Simulation summary

The reaction In-O-H* + SiH3(NiPr2) → In-O-SiH3* + HNiPr2 (next cycle's ligand exchange; following O-H* + InMe3 → O-InMe2* + CH4 and then O-InMe2* + H2O → O-InMe(OH)* + CH4 and then O-InMe(OH)* + H2O → O-In(OH)2* + CH4; the grafted In is bonded to one O and one OH of the surface) on α-cristobalite SiO2(101) at a hydroxyl coverage of 4.9 nm⁻² (one OH per silanol Si) (in-plane supercell area of 1.63 nm²) was studied in HSE06-D3(BJ)//r²SCAN+rVV10 with a ωB97M-V cluster correction (remark: r2SCAN+rVV10 missed its lab check on barriers; a barrierless path may exist; a lower path may exist; other bonds change too; the starting surface has a lower form), where its reverse barrier (from the adsorbed products) equals 1.64 eV and its overall barrier (largest rise from any state to a later one, desorption included) equals 1.38 eV.

The reaction O-H* + Ti(NMe2)4 → O-Ti(NMe2)3* + HNMe2 (first ligand exchange) on GaN(0001) surface with OH on three out of every four top Ga atoms and H2O on the fourth (A = 1.05 nm² per surface cell) was studied in RPBE//r²SCAN+rVV10 (remark: r2SCAN+rVV10 missed its lab check on barriers; a higher saddle may lie on the way; other bonds change too; the polar slab has an unscreened field; the saddle covers only a later part of the step; the saddle covers only part of the step; the saddle may be that of another motion), where its reverse barrier (from the adsorbed products) equals 0.04 eV.

Within rev-vdW-DF2//r²SCAN+rVV10, the etch step *TiBr3 + HBr(g) → *TiBr3-Br + H (on 1 O), where Br is shared with Ti (HBr splitting its H-Br bond; once the site has reacted with 3 HBr) on clean anatase TiO2 (001) slab (surface area of 1.28 nm² per cell) (remark: not checked against measurements; a higher saddle may lie on the way; the product isn't quite the equation's; the saddle covers only a later part of the step; the saddle covers only part of the step; the surface is metastable, as it has a lower form) is found to have a reverse barrier (from an intermediate) of 0.96 eV.

Within DFT (r2SCAN), a silicon dangling bond back-bonded to three silicon atoms near the interface of HfSiO4 with Si(001) (0.6 Å into the Si from interface 1, the upper (001) face of Si against HfSiO4, total charge +1, reaction: Si-H → bare Si + H in a nearby bond) (remark: one path at one site in one model; the same calculation in HSE06 missed its lab check) is found to have a reverse barrier of 0.88 eV.

The reaction Zn(C2H5)2(g) + NH2* → NH(ZnC2H5)* + C2H6(g) (exchange with a surface group; the two bonds swap partners) at a surface Al atom on otherwise clean AlN(10-10) (a neighbouring N bears H, 1.23 nm² cell) was studied in rev-vdW-DF2//r²SCAN+rVV10 (remark: not checked against measurements; a barrierless path may exist; a higher saddle may lie on the way; a lower path may exist; the saddle covers only a later part of the step; the saddle covers only part of the step), where its reverse barrier (from the adsorbed products) equals 0.36 eV.

Within rev-vdW-DF2//r²SCAN+rVV10, the reaction NH3(g) + CH3* → NH2* + CH4(g) (exchange with a surface group; the molecule's H atom bonds to the surface group's C atom, and the rest of the molecule stays on the surface) at a surface Ga atom on otherwise clean Al0.25Ga0.75N(10-10) surface (H on an adjacent N, 1.29 nm² surface cell) (remark: not checked against measurements; a higher saddle may lie on the way; one random arrangement of the alloy; the barrier may be largely the molecule's release from another site; the saddle covers only a later part of the step; the saddle covers only part of the step) is found to have a reverse barrier (from the adsorbed products) of 0.55 eV.

The reaction BH3(g) → BH2* + H* (dissociative adsorption) at the two atoms of one dimer (bare Si and bare Si) on clean Ge(001)-(2×1) capped with a single atomic layer of Si (A = 2.56 nm² per surface cell) was studied in HSE06-D3(BJ)//r²SCAN+rVV10 (remark: r2SCAN+rVV10 missed its lab check on barriers; a higher saddle may lie on the way; the saddle covers only a later part of the step; the saddle covers only part of the step), where its reverse barrier equals 0.01 eV.

a C₃≡Si• defect near the nitrided SiO2/4H-SiC interface on the (0001) and (000-1) faces (0.7 Å into the 4H-SiC from interface 1, the Si face, (0001), of 4H-SiC against nitrided SiO2, total charge 0, reaction: Si-F + H2O → Si-OH + HF) was studied in DFT (r2SCAN) (remark: one path at one site in one model; an end point may not be fully relaxed; not checked against measurements), where its reverse barrier equals 1.51 eV.

Within r²SCAN+rVV10, the reaction N-H* + VCl4 → N-VCl3* + HCl (first ligand exchange) on beta-Si3N4 (0001) surface, 6.0 NH2/nm² + 6.0 NH/nm² (A = 1.50 nm² per surface cell) (remark: this method missed its lab check on barriers; a lower path may exist; other bonds change too) is found to have a reverse barrier (from the adsorbed products) of 1.12 eV.

the oxygen vacancy near the interface between Al2O3 and As-terminated GaAs(001) (2.5 Å into the amorphous Al2O3 from interface 1, the upper As-terminated (001) face of GaAs against Al2O3, total charge +1, reaction: H in the O vacancy → the vacancy + H on a nearby anion) was studied in DFT (r2SCAN) (remark: one path at one site in one model; the products have a lower arrangement; not checked against measurements), where its reverse barrier equals 0.58 eV and its reaction energy (final less initial state) equals 1.57 eV.

a regular Si–N bond near the Si3N4/Al0.25Ga0.75N interface on the polar faces (1.1 Å into the amorphous Si3N4 from interface 2, the N face, (000-1), of Al0.25Ga0.75N against Si3N4, total charge 0, reaction: Si-N + H2O → Si-OH + H-N) was studied in r²SCAN+rVV10 (remark: one path at one site in one model; the bonds that change differ from those named; an end point may not be fully relaxed; may include a change elsewhere in the stack; more than one step, with one saddle converged; the path dips below its end; not checked against measurements), where its reverse barrier equals 1.97 eV.

Within rev-vdW-DF2//r²SCAN+rVV10, the etch step COF2(g) → COF (on 1 Ge) + F (on 1 Ge) (COF2 breaking its C-F bond) on bare Ge(100), with buckled dimers (p(2×2)) (1.28 nm² cell) (remark: not checked against measurements; the path starts from an adduct; the saddle covers only a later part of the step; the saddle covers only part of the step) is found to have a reverse barrier of 1.47 eV.

The reaction O-Zr(NMe2)3* + H2O → O-Zr(NMe2)2(OH)* + HNMe2 (co-reactant's ligand exchange; following O-H* + Zr(NMe2)4 → O-Zr(NMe2)3* + HNMe2; the grafted Zr is bonded to one O and two OH of the surface) on La2O3 (0001) (hexagonal, hydroxylated, 10.0 OH/nm²) (A = 1.20 nm² per surface cell) was studied in ωB97M-V//r²SCAN+rVV10 (remark: r2SCAN+rVV10 missed its lab check on barriers; a higher saddle may lie on the way; the saddle covers only a later part of the step; the saddle covers only part of the step), where its reverse barrier (from the adsorbed products) equals 0.04 eV.

Within r²SCAN+rVV10, the etch step *GaBr2 + Br2(g) → *GaBr2-Br + Br (on 1 As), where Br is shared with In (Br2 splitting its Br-Br bond; once the site has reacted with 2 Br2) on pristine In0.5Ga0.5As(110) surface (surface area of 1.46 nm² per cell) (remark: not checked against measurements; a barrierless path may exist; a higher saddle may lie on the way; a lower path may exist; the alloy is an ordered stand-in; the reference surface relaxed to a lower form; the saddle covers only a later part of the step; the saddle covers only part of the step) is found to have a reverse barrier of 0.21 eV.

The reaction Ga(C2H5)3(g) + NH2* → NH(Ga(C2H5)2)* + C2H6(g) (exchange with a surface group; the two bonds swap partners) at a surface In atom on otherwise H-covered InN(0001) (H on three top atoms in four, a neighbouring In bears H, 1.30 nm² cell) was studied in rev-vdW-DF2//r²SCAN+rVV10 (remark: not checked against measurements; a higher saddle may lie on the way; a lower path may exist; the saddle covers only a later part of the step; the saddle covers only part of the step; the surface rearranged as it relaxed), where its reverse barrier (from the adsorbed products) equals 0.74 eV.

Within r²SCAN+rVV10, a regular Al-O bond near the interface of Al2SiO5 on GaN(0001) (1.1 Å into the amorphous Al2SiO5 from interface 2, the N face, (000-1), of GaN against Al2SiO5, total charge 0, reaction: Al-O + H2 → Al-H + H-O) (remark: one path at one site in one model; the bonds that change differ from those named; the products have a lower arrangement; not checked against measurements) is found to have a reverse barrier of 0.65 eV and a reaction energy (final less initial state) of 0.63 eV.

Within HISS, a Si dangling bond (backed by two Si and one Ge, a centre of the Pb family) near the interface of SiO2 on Si0.75Ge0.25(001) strained to Si (0.9 Å into the Si0.75Ge0.25 from interface 1, total charge 0, reaction: Si-F + H2O → Si-OH + HF) (remark: one path at one site in one model; not checked against measurements) is found to have a reverse barrier of 1.05 eV.

Within hybrid DFT (HSE06), an As dangling bond (backed by one As, one Ga and one In) near the interface of Al2O3 on As-terminated In0.5Ga0.5As(001) (1.4 Å into the In0.5Ga0.5As from interface 2, the lower As-terminated (001) face of In0.5Ga0.5As against Al2O3, total charge 0, reaction: among the atoms of As• + H2S, a step that forms As-S) (remark: one path at one site in one model; a more direct path may be much lower; a doubtful saddle; no saddle lies above both ends; not checked against measurements) is found to have a reverse barrier of 0.32 eV.

Within HSE06-D3(BJ)//r²SCAN+rVV10, the etch step *Al + *OH + HF(g) + NH3(g) → *Al-F + H2O(g) + NH3(g) (HF turning OH into H2O, with NH3 as the proton's relay) on alpha-Al2O3(1-102) bearing 4.1 terminal OH/nm² and 4.1 bridging OH/nm² (simulation cell of 1.22 nm²) (remark: not checked against measurements; a barrierless path may exist; a higher saddle may lie on the way; the saddle covers only a later part of the step; the saddle covers only part of the step) is found to have a reverse barrier (from the adsorbed products) of 0.45 eV.

Within ωB97M-V//r²SCAN+rVV10, the ligand transfer O* + COF2 → O-COF* + F*, which hands F to a top Zr atom (originally bonded to 6 O) on m-ZrO2(-111), clean surface (surface area of 1.33 nm² per cell) (remark: not checked against measurements; a higher saddle may lie on the way; a lower path may exist; the ligand ends on another atom; the saddle covers only a later part of the step; the saddle covers only part of the step) is found to have a reverse barrier of 1.28 eV.

Within r²SCAN+rVV10, the reaction PH2C(CH3)3(g) → PHC(CH3)3* + H* (dissociative adsorption) at the two atoms of one dimer (bare As and bare As) on β phase of the c(4×4) reconstruction of clean AlAs(001) (dimer in the middle of its block, 1.28 nm² surface cell) (remark: this method missed its lab check on barriers; other bonds change too) is found to have a reverse barrier of 0.51 eV.

Within hybrid DFT (HSE06), Si DB with Si_2O backbonding near the Al2O3/Si(001) interface (0.6 Å into the Si from interface 1, the upper (001) face of Si against Al2O3, total charge 0, reaction: among the atoms of Si-H + HCl, a step that breaks Si-H and O-H and forms Si-Cl, Al-O and H-H) (remark: one path at one site in one model; a more direct path may be much lower; the products have a lower arrangement; not checked against measurements) is found to have a reverse barrier of 0.63 eV.

The reaction WF6 → WF5* + F* (dissociative adsorption) on bare Re(0001) (1.05 nm² cell) was studied in r²SCAN+rVV10 (remark: this method missed its lab check on barriers; a barrierless path may exist; a higher saddle may lie on the way; the saddle covers only a later part of the step; the saddle covers only part of the step), where its reverse barrier equals 0.47 eV.

The etch step *TaOF + *F → TaOF2(g) (the Ta is an adatom, and takes F from the terrace) on Ta(110) at a terrace loading of 0.8 F/nm² (surface area of 1.23 nm² per cell) was studied in RPBE//r²SCAN+rVV10 (remark: not checked against measurements; a higher saddle may lie on the way; its electronic state is in doubt; the product is barely a minimum), where its reverse barrier (from the adsorbed products) equals 0.06 eV.

Within RPBE//r²SCAN+rVV10, the etch step (*Si)SiCl3 + H2O(g) → *SiH + SiCl3(OH)(g) (H2O breaking the last Si-Si back bond; once the site has reacted with 2 Cl2) on Si(100)-(2×1), with one Cl on each dimer atom (1.18 nm² cell) (remark: r2SCAN+rVV10 missed its lab check on barriers; includes the strain of a crowded layer; may include the relief of strain in an etched pit; the saddle covers only part of the step; the saddle may be that of another motion) is found to have a reverse barrier (from the adsorbed products) of 4.99 eV.

The etch step *Ga + *AsH + HF(g) + NH3(g) → *Ga-F + *AsH-H + NH3(g) (HF splitting its H-F bond over Ga and AsH, with NH3 as the proton's relay) on GaAs(110) with Ga–OH and As–H termination, one ligand per top-layer atom (surface area of 1.35 nm² per cell) was studied in HSE06-D3(BJ)//r²SCAN+rVV10 (remark: not checked against measurements; other bonds change too; the surface is metastable, as it has a lower form), where its reverse barrier (from the adsorbed products) equals 0.46 eV.

The etch step *GaF3 + *O + HF(g) + H2O(g) → *GaF3-F + *O-H + H2O(g) (HF splitting its H-F bond over GaF3 and O, with H2O as the proton's relay) on fluorinated β-Ga2O3(010), with 2.9 terminal F and 8.7 bridging F per nm² (1.37 nm² cell) was studied in r²SCAN+rVV10 (remark: not checked against measurements; a barrierless path may exist; a higher saddle may lie on the way; the product is barely a minimum; the saddle covers only a later part of the step; the saddle covers only part of the step; the surface is metastable, as it has a lower form), where its reverse barrier (from the adsorbed products) equals 0.01 eV.

Within r²SCAN+rVV10, a normal Si-Si bond near the SiO2/Si0.25Ge0.75(001) interface (relaxed Si0.25Ge0.75) (0.7 Å into the Si0.25Ge0.75 from interface 2, total charge 0, reaction: Si-Si + H2O → Si-OH + H-Si) (remark: one path at one site in one model; the bonds that change differ from those named; not checked against measurements) is found to have a reverse barrier of 1.53 eV.

Within RPBE//r²SCAN+rVV10, the reaction AlCl3 → AlCl2* + Cl* (dissociative adsorption) on bare monoclinic HfO2(-111) (1.31 nm² cell) (remark: r2SCAN+rVV10 missed its lab check on barriers; a higher saddle may lie on the way; the saddle covers only a later part of the step; the saddle covers only part of the step) is found to have a reverse barrier of 0.22 eV.

Within DFT (r2SCAN), a regular N atom near the interface of Si3N4 on Si(001) (0.1 Å into the Si from interface 1, total charge +1, reaction: H in a bond of the channel → H on the interface's N) (remark: one path at one site in one model; the products have a lower arrangement; not checked against measurements) is found to have a reverse barrier of 1.16 eV and a reaction energy (final less initial state) of -0.04 eV.

The reaction BH3 → BH2* + H* (dissociative adsorption) on Rh(111) clean surface (A = 0.99 nm² per surface cell) was studied in r²SCAN+rVV10 (remark: this method missed its lab check on barriers; a higher saddle may lie on the way; a lower path may exist; other bonds change too; r2SCAN+rVV10's magnetism here may be an artefact; the saddle covers only a later part of the step; the saddle covers only part of the step), where its reverse barrier equals 0.21 eV.

a Ga dangling bond back-bonded to three As atoms near the HfO2/GaAs(110) interface (1.0 Å into the GaAs from interface 1, the upper (110) face of GaAs against HfO2, total charge +1, reaction: Ga-H → bare Ga + H in a nearby bond) was studied in DFT (r2SCAN) (remark: one path at one site in one model; the bonds that change differ from those named; not checked against measurements), where its reverse barrier equals 0.25 eV.